DFT-HSE06 predicts that tungsten at the ruthenium position (W_Ru) (next to 2 Al, 2 Rh, 4 Ru and 6 Ti) in Al2RhRu3Ti2 [Pmm2, orthorhombic] (1 in every 12 substituted) (remark: doubtful: the cell isn't fully relaxed) has a density of states within about 0.4 eV of the Fermi level of 0.349 states/eV per atom.
SevenNet-0 (machine-learned potential) predicts that the (010) surface of In4PAs3 [Cm] (6.4 Å film) has a surface energy of 0.44 J/m2.
r2SCAN+rVV10 gives cobalt at the ruthenium position (Co_Ru) (site 4 of 9) in Ir5Ru9 [P3m1, trigonal] (with 3.7% cobalt) (remark: doubtful) a net spin moment of the cell of 1.505 μB.
rSCAN predicts that a neutral vacancy on the manganese sublattice (V_Mn) in AlCr3Mn2Se8 [R-3m, rhombohedral] (supercell size: 28 atoms) has a net spin moment of the cell of 31 μB and a largest spin moment on one atom of 4.267 μB.
DFT-HSE06 predicts that the (110) surface of Ti2TaIr [P4/mmm] (6.5 Å film) has a theoretical band gap of 0.00 eV.
r2SCAN+rVV10 predicts that CoK5SeO2 [P4/mmm, tetragonal] has a largest spin moment on one atom of 1.759 μB.
SevenNet-l3i5 (machine-learned potential) gives a neutral vacancy on the titanium sublattice (V_Ti) (site 2 of 3) in ordered Zr1.5Ti1.5TaSi4 [Pm, monoclinic] (32-atom host supercell, chemical potentials taken from the elemental phases) a formation energy of 3.12 eV.
SCAN+rVV10 gives a two-dimensional crystal of ordered InGaS1.5Te1.5 a theoretical widest gap near the Fermi level of 0.381 eV and a theoretical gap between filled and empty levels of 0.381 eV.
r2SCAN+SOC predicts that the (10-10) surface of CaMgIn [P-62m] (20.7 Å film) (remark: doubtful: it includes the strain energy of another functional's geometry) has a surface energy of 0.90 J/m2.
DFT-r2SCAN gives a neutral vacancy on the rhodium sublattice (V_Rh) in RhMnNb6 [Pm-3, cubic] (32-atom host supercell, chemical potentials taken from the elemental phases) a formation energy of 4.90 eV.
DFT-PBEsol predicts that the (010) surface of Ti2VSi3 [Amm2] (5.6 Å film) has a surface energy of 2.27 J/m2.
r2SCAN+D3(BJ) gives a sheet of NbMoS4 [Cm] (2 layers) a density of states within about 0.2 eV of the Fermi level of 0.458 states/eV per atom.
DFT-r2SCAN gives Zn2Hg4Se3Te3 [Cm, monoclinic] a lattice constant a of 7.599 Å, a lattice constant b of 4.399 Å, a lattice constant c of 21.65 Å, a density of 7.126 g/cm³, a mean distance to the nearest neighbour of 2.625 Å and a mean distance from Te to its 4 nearest neighbours of 2.768 Å.
r2SCAN+D3(BJ)-ATM gives a neutral vacancy on the gallium sublattice (V_Ga) (next to 2 P and 2 Sb) in Ga2InP2Sb [Cm, monoclinic] (36-atom host supercell, chemical potentials taken from the elemental phases) (remark: doubtful) a formation energy of 3.02 eV.
DFT-PBEsol gives the (110) surface of CrTaC2 [P4/mmm] (10.8 Å film) (remark: doubtful) a work function of 4.10 eV.
DFT-r2SCAN gives a neutral vacancy on the boron sublattice (V_B) in iridium monoboride [P6_3/mmc, hexagonal] (supercell size: 32 atoms) a mean outward shift of the defect site's first shell of neighbours of -0.326 Å and a largest shift of a host atom of 0.326 Å.